{"formula": "TaMo3", "sg": "Immm", "case": "+3% shear strain between [010] and [001]", "xc": "EAM (force field)", "strain energy E_s [meV per atom]": 5.037, "shear stress [GPa]": 3.317}
{"formula": "YScAlN3", "sg": "P3m1", "case": "+2.4% uniaxial strain along [1-100], other dimensions held", "xc": "DFT-PBEsol", "strain energy E_s [meV per atom]": 6.908, "uniaxial stress (tension positive) [GPa]": 8.304}
{"formula": "BN", "sg": "F-43m", "case": "+1.5% shear strain between [110] and [001]", "xc": "DFT-r2SCAN", "strain energy E_s [meV per atom]": 1.929, "shear stress [GPa]": 7.010}
{"formula": "InAl2NP2", "sg": "I-4m2", "case": "-3% uniaxial strain along [001]", "xc": "DFT-PBEsol", "strain energy E_s [meV per atom]": 2.927, "uniaxial stress (tension positive) [GPa]": -1.700}
{"formula": "trigonal silver dicyanamide", "case": "+3% uniaxial strain along [1-100]", "xc": "DFT-PBEsol", "strain energy E_s [meV per atom]": 0.361, "uniaxial stress (tension positive) [GPa]": 0.262}
{"formula": "zinc-blende indium nitride", "case": "-1.2% biaxial strain in the (001) plane", "xc": "vdW-DF3-opt1", "strain energy E_s [meV per atom]": 2.004, "average in-plane stress (σ_xx + σ_yy)/2 (tensile > 0) [GPa]": -1.621}
{"formula": "CsCl-type PdCu", "case": "-0.5% biaxial strain in the (111) plane", "xc": "PET-OMAD-S (machine-learned potential)", "strain energy E_s [meV per atom]": 0.699, "average in-plane stress (σ_xx + σ_yy)/2 (tensile > 0) [GPa]": -1.746}
{"formula": "alpha-selenium dioxide", "case": "+0.75% shear strain between [110] and [001]", "xc": "rVV10", "strain energy E_s [meV per atom]": 0.007, "shear stress [GPa]": 0.020}
{"formula": "ferroelectric orthorhombic hafnium oxide", "case": "+1.2% shear strain between [100] and [010]", "xc": "BEEF-vdW", "strain energy E_s [meV per atom]": 0.608, "shear stress [GPa]": 1.462}
{"formula": "Li2TaBiO6", "sg": "R3", "case": "+1.5% biaxial strain in the (0001) plane, other dimensions held", "xc": "DFT-r2SCAN", "strain energy E_s [meV per atom]": 4.195, "average in-plane stress (σ_xx + σ_yy)/2 (tensile > 0) [GPa]": 3.947}
{"formula": "Na4ZnAs2", "sg": "R-3m", "case": "-2.4% biaxial strain in the (0001) plane, other dimensions held", "xc": "PET-MAD-S 1.6 (machine-learned potential)", "strain energy E_s [meV per atom]": 5.315, "average in-plane stress (σ_xx + σ_yy)/2 (tensile > 0) [GPa]": -1.431}
{"formula": "Sc2AlGaN4", "sg": "C2/m", "case": "+1.2% biaxial strain in the (001) plane", "xc": "DFT (LDA)", "strain energy E_s [meV per atom]": 3.407, "average in-plane stress (σ_xx + σ_yy)/2 (tensile > 0) [GPa]": 4.647}
{"formula": "Cd3HgTl4Cl4", "sg": "I-42m", "case": "+2.4% biaxial strain in the (001) plane", "xc": "DFT-PBEsol", "strain energy E_s [meV per atom]": 4.471, "average in-plane stress (σ_xx + σ_yy)/2 (tensile > 0) [GPa]": 1.041}
{"formula": "Sn6Si3Ge", "sg": "R3m", "case": "-1% uniaxial strain along [11-20]", "xc": "DFT-r2SCAN", "strain energy E_s [meV per atom]": 0.641, "uniaxial stress (tension positive) [GPa]": -0.815}
{"formula": "mercuric oxide", "sg": "P3_221", "case": "+1.5% biaxial strain in the (11-20) plane", "xc": "r²SCAN+D3(BJ)", "strain energy E_s [meV per atom]": 1.563, "average in-plane stress (σ_xx + σ_yy)/2 (tensile > 0) [GPa]": 1.020}
{"formula": "InGaAsP", "sg": "P-4m2", "case": "+1.5% uniaxial strain along [001]", "xc": "r²SCAN+D3(BJ)-ATM", "strain energy E_s [meV per atom]": 1.276, "uniaxial stress (tension positive) [GPa]": 1.156}